HISS + one-dimensional multiphonon theory with HSE06 coupling gives La on Hf's site next to interstitial H in monoclinic HfO2 (P21/c) (net spin 0 μB at charge 0 and 1 μB at charge -1) (remark: one charge is never the lowest (negative U); from an extrapolated curve; such values missed their lab check badly, and real capture can be far faster) a direct MPE electron capture cross section at 300 K (initial charge 0) of 8.4e-16 cm².